ZrTiSe4, sheet, -0.8% biaxial strain in its plane by PET-OMat-S (machine-learned potential) -> elastic strain energy 1.092 meV/atom, mean in-plane stress (σ<sub>xx</sub> + σ<sub>yy</sub>)/2 (negative in compression) -0.565 N/m
monoclinic GeSi<sub>3</sub> (space group Cm, no. 8), uniaxial strain ε = -1% along [001] by Tersoff (force field) -> elastic strain energy 0.609 meV/atom, uniaxial normal stress (compression negative) -0.867 GPa
Li2CaGeO4 (space group I-42m), -1.5% biaxial strain in the (001) plane by SevenNet-l3i5 (machine-learned potential) -> elastic strain energy 2.027 meV/atom, avg. in-plane stress (+ = tension) -1.825 GPa
monoclinic YInN<sub>2</sub> (space group C2/m, no. 12), uniaxial strain ε = -1% along [100] by DFT (PBEsol) -> elastic strain energy 1.200 meV/atom, uniaxial normal stress (compression negative) -2.734 GPa
hexagonal Mg<sub>2</sub>Ti<sub>3</sub>O<sub>8</sub> (space group P6<sub>3</sub>mc, no. 186), uniaxial strain ε = +0.75% along [0001] by rigid-ion Morse (force field) -> elastic strain energy 0.272 meV/atom, uniaxial normal stress (compression negative) 1.025 GPa
tetragonal In<sub>2</sub>PAs (space group I-42d, no. 122), uniaxial strain ε = +0.5% along [001] by r²SCAN+D4 -> elastic strain energy 0.117 meV/atom, uniaxial normal stress (compression negative) 0.280 GPa
trigonal Si<sub>2</sub>GeSn (space group P3m1, no. 156), +2% isotropic strain within the (0001) plane by DFT (r2SCAN) -> elastic strain energy 9.787 meV/atom, avg. in-plane stress (+ = tension) 3.178 GPa
Cd4SSeTe2 (space group P3m1), +1.5% biaxial strain in the (0001) plane by WC -> elastic strain energy 1.991 meV/atom, avg. in-plane stress (+ = tension) 1.058 GPa
hcp cadmium (space group P6<sub>3</sub>/mmc, no. 194), -1% isotropic strain within the (0001) plane by MACE-MPA-0 (machine-learned potential) -> elastic strain energy 1.169 meV/atom, avg. in-plane stress (+ = tension) -0.861 GPa
hexagonal WMoSe<sub>4</sub> (space group P-6m2, no. 187), +2.25% isotropic strain within the (0001) plane by optB88-vdW -> elastic strain energy 13.29 meV/atom, avg. in-plane stress (+ = tension) 4.378 GPa
rock-salt silver chloride (space group Fm-3m, no. 225), uniaxial strain ε = +0.75% along [110] by DFT-LDA -> elastic strain energy 0.051 meV/atom, uniaxial normal stress (compression negative) 0.091 GPa
RhO<sub>2</sub> (rhodium dioxide), ultrathin sheet, -2% in-plane biaxial strain by PET-OMat-S (machine-learned potential) -> elastic strain energy 9.509 meV/atom, mean in-plane stress (σ<sub>xx</sub> + σ<sub>yy</sub>)/2 (negative in compression) -2.811 N/m